Formula	Space group	System	Theory	Remark	Result
nitrogen substituting for oxygen in amorphous InGaZnO₄ with a low density of 5.53 g/cm³	-	mean across sites, EF at CBM, reservoirs ½N₂ and ½O₂	HSE06	a learned potential made the glass; not checked against measurements, and a related check on crystals missed; a single hole may be bound too weakly	defect formation energy, q = 0 4.68 eV
pristine Rh(111)	-	Sn atom (in C6H18N3Sn; bonded to 3 N, and to Rh of the surface) of reacted Sn(NMe2)4 (split into C6H18N3Sn (on Rh) and C2H6N (on Rh)), coverage = 1.01/nm2	PBEsol ΔSCF on r2SCAN+rVV10 geometries	its lab check passed, but had no case like this; its calibration, in a metal, may not carry over; other products may be lower	Sn 3d5/2 core-level binding energy relative to EF (calibrated against one experimental peak) 485.51 eV
the aqueous cleavage of the Si-F bond of Si(OH)3-F by water (helped by HF)	-	3 further explicit waters, etchant at 1 mol/L, associative path	r2SCAN-D4/SMD//B3LYP-D4	this method missed its lab check	ΔG(separated reactants → reactant complex) at 25 °C 10.5 kJ mol⁻¹; ΔG(separated reactants → TS1) for Si-O formation with 3 H transfers at 25 °C 44.8 kJ mol⁻¹; ΔG(INT) vs. separated reactants (adduct, 25 °C) 40.9 kJ mol⁻¹; ΔG(separated reactants → TS2) for Si–F bond cleavage with transfer of hydrogen at 25 °C 66.7 kJ mol⁻¹; free energy of the product complex with respect to the isolated reactants at 25 °C 31.3 kJ mol⁻¹
(2×2)-O/Ru(0001) (0.25 ML, hcp hollow)	-	surface Ru atom (bonded to O and 9 Ru, and to C of the adsorbate; 1.1 Å below the adsorbate-free surface's top heavy atom; one of 2 alike) beside reacted RuCpEt(CO)2 (split into C7H5O2Ru (on Ru) and C2H5 (on Ru)), coverage = 0.99/nm2	r2SCAN on r2SCAN+rVV10 geometries	other products may be lower	ground-state Bader charge of Ru 0.33 e; QTAIM charge of Ru in the presence of the core hole, including the hole's charge -0.01 e; spread of initial-state Ru 3d5/2 binding-energy shifts over like sites (maximum minus minimum) 0.12 eV
the aqueous conversion of [Ga(C2H3O2)2(H2O)4]⁺ (octahedral, singlet, ligand bound by 2 carboxyl O) to [Ga(C2H3O2)2(H2O)3]⁺ (octahedral, singlet, ligand bound by 3 carboxyl O)	-	balanced by liquid water; ligand, in any protonation state: acetate	r2SCAN-D4/SMD//B3LYP-D4 with no outer waters	not checked against measurements	standard-state Gibbs free energy change (25 °C) 8.9 kJ mol⁻¹
aqueous cleavage of the Si-O bond of SiF-O at a corner of the cage Si4O6, whose other corners bear H (a cluster model of SiO2) by H3PO4	-	with 3 extra explicit water molecules and 1 M etchant, via an associative route	ωB97M-V/C-PCM//B3LYP-D4	this method missed its lab check	activation free energy at 25 °C (largest rise from the reactants or any earlier minimum) 39.8 kJ mol⁻¹; log10 k (Eyring, per bond, k in s⁻¹, 25 °C, 1 M etchant) 5.8
gaseous MnCp2	-	name: bis(cyclopentadienyl)manganese	ωB97M-V//ωB97X-D3(BJ)	far from the other functionals; a ground state's spin is unsure	first adiabatic ionization energy 6.28 eV
a-Si₃N₄ with 4.3 NH₂/nm² and 4.3 NH/nm²	-	reaction Mo(CO)6 → MoC6O6(NH2)* (in which the surface's Si-N bond parts, with what it took from the surface in brackets) at a full inhibitor layer of hexafluoroacetylacetone (enol) (bound by Hhfac + NH2* → C5HO2F6* + NH3; 1.7 per nm²), less one molecule per cell,, 1.16 nm² supercell	rev-vdW-DF2//r2SCAN+rVV10	not checked against measurements; its edge-sharing tetrahedra may be unusually reactive; one patch of a glass that a learned potential made; the slab has a lower form	transition-state energy relative to the separated reactants 0.78 eV; reaction barrier from the adsorbed state 1.34 eV; inhibitor-induced shift in transition-state energy (inhibited minus uninhibited surface, each at its best site) -0.26 eV; reaction energy from the separated reactants to the adsorbed products -0.40 eV
adsorbed HfCl₄ on the hydroxylated (1̄11) surface of monoclinic HfO₂, with 2.3 terminal and 2.3 bridging OH groups per nm²	-	molecular adsorption, coverage 0.76 nm⁻²	ωB97M-V//r2SCAN+rVV10	not checked against measurements; partly dissociated, with a bond stretched by over 18%; at best metastable, as a reacted form is lower in r2SCAN+rVV10; a bond of the surface opens	adsorption energy (negative if bound) -3.36 eV
wurtzite-type AlN containing O at 6.25% of anion sites and charge-balancing cation vacancies at 2.08% of cation sites	-	Al₄₇N₄₅O₃ cell at its equilibrium lattice parameters	HSE06	not checked against measurements	lattice constant a 3.106 Å; unit-cell dimension along the c axis 4.958 Å
gaseous BF3(thf)	-	name: trifluoro(tetrahydrofuran)boron	PBE0-D3(BJ)//ωB97X-D3(BJ)	not checked against measurements	vertical IE 11.35 eV; adiabatic ionisation energy (cation relaxes to weakly associated fragments) 9.57 eV
wurtzite ZnO	P63mc	Pt on Zn's site, charge +2, spin 1, about C3v symmetry, nucleus: Zn with 4 O at 1.92 to 2.07 Å, 3.04 Å from the atom with the most spin, mean of 3 alike	HSE06	the ground state is unsure; the isotropic part lacks core polarization	a_iso(⁶⁷Zn) -2.44 MHz; ⁶⁷Zn anisotropic hyperfine constant b (A∥ = a + 2b) 0.07 MHz
SiH2(NEt2)2 adsorbed on amorphous SiO2 with 4.1 OH per nm²	-	coverage 0.69 per nm², intact	ωB97M-V//r2SCAN+rVV10	the same calculation in r2SCAN+rVV10 missed its lab check; one small patch, and a learned potential made the glass; the surface is metastable, as it has a lower form	adsorption energy (negative if bound) -1.21 eV
AlI2 adsorbed on Mo(321)	-	-	RPBE//rev-vdW-DF2	the same calculation in rev-vdW-DF2 missed its lab check; a bond is so stretched that an adsorbate may be little more than its pieces; some starts fell apart, so it may be short-lived	formation energy, ΔE_form, using solid Al, HI gas and H₂ gas as references -3.71 eV
gas-phase reaction WCl(NH₂)⁻ → W(NH₂)⁻ + Cl	-	-	ωB97M-V//ωB97X-D3(BJ)	not checked against measurements	energy of dissociation at 0 K 5.37 eV
polar orthorhombic (Pca2_1) Hf₀.₅Zr₀.₅O₂, Al on 12.5% of cation sites, Ti on 6.25% of cation sites, compensating O vacancies on 3.12% of O sites	-	fully relaxed, single Hf₁₃Zr₁₃Al₄Ti₂O₆₂ SQS	r²SCAN	the polar phase is strongly distorted; a more distorted form of the stress-free polar phase is lower	average clamped static dielectric constant 24.1; κ along the long axis a (static, fixed strain) 20.9; static dielectric tensor component ε22 at constant strain 24.5; clamped static relative permittivity along the polar axis c 26.8
cubic boron arsenide	#216	B-site W (W(B)), defect charge -1, off-center W resembling an interstitial next to a vacancy, scattering by free carriers excluded, 1e20 defects per cm³	HSE06 (partly with r2SCAN force constants) + T-matrix and Boltzmann transport	the same calculation in r2SCAN missed its lab check on dopants that give free carriers; rough, as its electronic state depends on the k-points; rough, as it relaxed to another structure than r2SCAN's; that move may be an artifact of one k-point	κL reduction at room temperature 96 %; increase in thermal resistivity at room temperature 13 m K/kW
neutral Y atom interacting with a neutral Lu atom in vacuum	-	putative electronic ground state	scalar-relativistic r2SCAN	-	energy of the next electron configuration found above the lowest at 0.35 Å separation 0.65 eV; energy of the next electron configuration found above the lowest at 0.45 Å separation 0.78 eV; energy of the next electron configuration found above the lowest at 0.5 Å separation 0.70 eV; energy of the next electron configuration found above the lowest at 0.6 Å separation 0.55 eV; energy of the next electron configuration found above the lowest at 0.7 Å separation 0.78 eV; energy of the next electron configuration found above the lowest at 0.8 Å separation 0.81 eV
the gas-phase reaction ZrF2(OH)2 → ZrF(OH)2 + F	-	-	a collision-limit estimate on ωB97M-V//PBE0-D3(BJ)	not checked against measurements	upper bound on log10(k∞/s⁻¹) at 200 °C -54.9; upper bound on log10(k∞/s⁻¹) at 300 °C -42.4; upper bound on log10(k∞/s⁻¹) at 400 °C -33.7
an antiparallel bilayer of boron phosphide on WS2 in AbA Ba stacking	-	sites lettered from the bottom, anions in capitals, strained to a common lattice	HSE06 on r2SCAN+rVV10 geometries	not checked against measurements	vacuum-aligned VBM at K (upper-side vacuum) -5.439 eV; VBM weight on layer 1 from the bottom 1 %; VBM weight on layer 2 from the bottom 99 %; CB edge position (K point) vs. top vacuum level -4.088 eV; layer-projected weight of the conduction band minimum (CBM) on layer 1 from the bottom 4 %; layer-projected weight of the conduction band minimum (CBM) on layer 2 from the bottom 96 %
amorphous In-Ga-Zn-O (In:Ga:Zn = 2:1:1)	-	O atom (bonded to 2 Ga and 1 Zn; 2.66 Å from the defect) at interstitial H (charge -1; as H on metal; nearest metals Zn at 1.7 Å, Zn at 1.8 Å, In at 2.1 Å, In at 3.1 Å and In at 3.3 Å)	HSE06 on r2SCAN geometries	such values missed their lab check; a learned potential made the glass; usually not the lowest form at this charge	¹⁷O quadrupole coupling constant (C_Q) 5.45 MHz
bare W(110)	-	ordered monolayer of the carboxylic acid C12H24O3 (R-COOH → RCOO* + ½ H2, R = 11-hydroxyundecyl)	optB88-vdW on rev-vdW-DF2 geometries	not checked against measurements; a small difference, which magnifies errors	reaction energy ΔEr per molecule inserted into the monolayer (from 4.04 to 4.72 molecules/nm², negative if downhill) -4.1 eV
c-silicon	-	F at an interstitial site complexed with substitutional Sb (Fᵢ–Sb(Si)), most favourable atomic arrangement for each defect charge	DD-r2SCAN	the pair may not be bound	lowest eigenvalue of the elastic dipole tensor in charge state +2, with the Fermi level at the VBM (positive for lattice expansion) 11.6 eV; P2 (principal elastic dipole components ordered P1 ≤ P2 ≤ P3, positive = expansive), q = +2, EF = E_VBM 11.6 eV; maximum eigenvalue of the elastic dipole tensor Pij for q = +2 and EF = E_VBM (positive = expansive) 24.0 eV
Ir(111)-(2×2)-O (θ = 1/4, fcc sites)	-	N atom (bonded to 2 C and Hf; N-C 1.36 to 1.46 Å, N-Hf 2.18 Å; one of 2 alike) of intact adsorbed HfCp(NMe2)3, coverage = 0.98/nm2	RPBE ΔSCF on r2SCAN+rVV10 geometries	its lab check passed, but had no case like this	N 1s core-level binding energy relative to EF (calibrated against one experimental peak) 397.45 eV